cubic intermetallic Fe12PtPd3 (Im-3m, no. 229), neutral Pt on the Pd site, supercell of 32 atoms; PBEsol; mean outward shift of the defect site's first shell of neighbours 0.002 Å; largest shift of a host atom 0.003 Å
tetragonal intermetallic Ti9ZnIn2 (P4/mmm, no. 123), neutral missing Ti atom (site 3 of 4), supercell of 24 atoms; r2SCAN; mean outward shift of the defect site's first shell of neighbours 0.022 Å; largest shift of a host atom 0.093 Å